Calculated properties

According to r2SCAN+rVV10, a surface Si atom (bonded to 3 Co and 2 Si, and to O of the adsorbate; level with the adsorbate-free surface's top heavy atom) beside intact adsorbed COS on bare CoSi2(111), ending in a Si-Co-Si trilayer (coverage 0.91 per nm²) (remark: at best metastable, as a reacted form is lower) has a shortest bond length Si-Co of 2.22 Å, a longest bond length Si-Co of 2.32 Å, a shortest bond length Si-Si of 2.55 Å, a longest bond length Si-Si of 2.60 Å and a bond length Si-O (to the adsorbate) of 1.78 Å.